Computed values

crystal	case	functional	remark	harmonic wavenumber of the band's lowest mode [cm-1]	harmonic wavenumber of the band's highest mode [cm-1]
(101) surface of α-cristobalite SiO$_{2}$ with 4.9 Q³ silanols/nm²	band of the skeletal bend at CH bonded to two C and Ru (mixed with the antisymmetric Ru-C stretch of CH bonded to two C and Ru; the lower in wavenumber of 2 such; 2 modes per cell) at the reacting site before the step O-Ru(C5H5)* + H2O + H2O → O-Ru(OH)* + CpH + H2O (earlier: RuCp2 binds at O-H and loses Cp as CpH), 1.6 nm² cell	r²SCAN+rVV10	such values missed their lab check in r2SCAN+rVV10	577	587
bare Ir(111)	band of the umbrella of CH3 bonded to N (mixed with the antisymmetric deformation of CH3 bonded to N; 7 modes per cell) at the reacting site after the step Hf(NMe2)4 → Hf(NMe2)3* + NMe2*, 1.0 nm² cell	r²SCAN+rVV10	such values missed their lab check in r2SCAN+rVV10; the product may have lower forms	1399	1448